Computed values

Within PET-OMat-S+D3(BJ) (machine-learned potential), tetradymite-type Sb2SeTe2 (R-3m) (-1.6% biaxial strain in the (0001) plane) is found to have a strain-induced change in total energy of 3.228 meV per atom and a direction-averaged in-plane stress σip (positive for tension) of -1.141 GPa.
Within PET-OMAD-S (machine-learned potential), AgCu5Sn2 (Pm) (-1.5% uniaxial strain along [100]) is found to have a strain-induced change in total energy of 0.747 meV per atom and an axial stress under uniaxial loading (tensile positive) of -1.118 GPa.